Computed values

Calculations on the neutral As_Mo defect (site 1 of 2) in As3K2Mo3 (P-6m2) (32-atom cell, chemical potentials of the pure elements) with DFT (PBEsol) yield a formation energy of 1.16 eV.

Calculations on a neutral In-on-Hf antisite in HfPt4In (P21/m) (24-atom cell, from the pure elements) with vdW-DF-cx (remark: doubtful: it includes the strain energy of another functional's geometry) yield a formation energy of 2.75 eV.

With HSE06 hybrid DFT, we obtain for the neutral B_i defect in CuSr (Pnma) (32-atom supercell, Cu-rich conditions) (remark: doubtful: it includes the strain energy of another functional's geometry) a formation energy of 1.65 eV.

Calculations on a neutral Pd vacancy (site 1 of 2) in MgPd3Au12 (P4/mmm) (32-atom cell, from the pure elements) with MACE-MPA-0 (machine-learned potential) yield a formation energy of 0.77 eV.

Calculations on the neutral V_Ge defect (4-fold site) in Ge3La2Rh4Si (P-4m2) (40-atom cell, chemical potentials of the pure elements) with PET-MAD-S 1.6 (machine-learned potential) yield a formation energy of 1.38 eV.

Calculations on the neutral Ar_i defect in As3CoIr4La2 (P-4m2) (30-atom cell, chemical potentials of the pure elements) with DFT (PBEsol) yield a formation energy of 7.33 eV.

With r²SCAN+SOC, we obtain for the neutral V_P defect in Ba4GeP (P4/mmm) (24-atom cell, chemical potentials of the pure elements) (remark: doubtful: it includes the strain energy of another functional's geometry) a formation energy of 3.59 eV.

With PET-MAD-S 1.6 (machine-learned potential), we obtain for the neutral V_Ti defect in Ba2MoO6Ti (Fm-3m) (40-atom cell, chemical potentials of the pure elements) a formation energy of 4.92 eV.

Calculations on the neutral Au_Mg defect (7-fold site) in Au2Mg4Ni (R-3m) (28-atom cell, chemical potentials of the pure elements) with DFT (PBEsol) yield a formation energy of 0.53 eV.

With DFT (PBEsol), we obtain for a neutral Zr interstitial in ZrPd5As (P4/mmm) (28-atom cell, from the pure elements) a formation energy of 1.67 eV.

With r2SCAN meta-GGA, we obtain for the neutral V_O defect in AgCNO (R-3) (24-atom cell, chemical potentials of the pure elements) a formation energy of 0.16 eV.

With DFT (PBEsol), we obtain for the neutral Zn_Ga defect in GaRh4TiZn2 (P4/mmm) (32-atom cell, chemical potentials of the pure elements) a formation energy of 0.80 eV.

Calculations on a neutral F interstitial in Mg5MnS6 (C2/m) (36-atom cell, from the pure elements) with HSE06 hybrid DFT yield a formation energy of -0.66 eV.

With MACE-MPA-0 (machine-learned potential), we obtain for the neutral V_O defect (3-fold site) in CaHfO3 (Imma) (30-atom cell, chemical potentials of the pure elements) a formation energy of 6.89 eV.

With DFT (PBEsol), we obtain for the neutral V_Na defect in NaO6Sr3Ta (R-3c) (44-atom cell, chemical potentials of the pure elements) a formation energy of 3.33 eV.

Calculations on a neutral Mg vacancy in Mg2Au4CuSn (R-3m) (32-atom cell, from the pure elements) with HSE06 hybrid DFT (remark: doubtful: it includes the strain energy of another functional's geometry) yield a formation energy of 1.13 eV.

With r²SCAN+SOC, we obtain for a neutral Ir vacancy in Ir2PdSi2 (P4/mbm) (40-atom cell, from the pure elements) (remark: doubtful: it includes the strain energy of another functional's geometry) a formation energy of 1.07 eV.

With HSE06 hybrid DFT, we obtain for a neutral Ru vacancy (site 2 of 2) in Ti5Ru4Zn (P4/mmm) (40-atom cell, from the pure elements) (remark: doubtful: it includes the strain energy of another functional's geometry) a formation energy of 3.72 eV.

Calculations on the neutral O_i defect in NbPRh (Pnma) (24-atom cell, chemical potentials of the pure elements) with optPBE-vdW (remark: doubtful: it includes the strain energy of another functional's geometry) yield a formation energy of -0.17 eV.

Calculations on the neutral Bi_i defect in BiCaCoLa2 (P4/mmm) (30-atom cell, chemical potentials of the pure elements) with rMS-RPBEl (remark: doubtful: it includes the strain energy of another functional's geometry) yield a formation energy of 1.56 eV.

With optB88-vdW, we obtain for a neutral As vacancy (site 2 of 4) in Ta3MoAs4P4 (Cm) (36-atom cell, from the pure elements) (remark: doubtful: it includes the strain energy of another functional's geometry) a formation energy of 0.97 eV.

Calculations on a neutral Pt vacancy (site 2 of 3) in Pt5PdSe12 (C2/m) (36-atom cell, from the pure elements) with rVV10 yield a formation energy of 2.67 eV.

Calculations on the neutral V_Ge defect in Ge2Ta (P3_112) (27-atom supercell, Ge-rich conditions) with AM05 (remark: doubtful: it includes the strain energy of another functional's geometry) yield a formation energy of 1.71 eV.

With DFT (PBEsol), we obtain for a neutral F vacancy in RbK2H2F (I4/mmm) (30-atom cell, from the pure elements) a formation energy of 6.07 eV.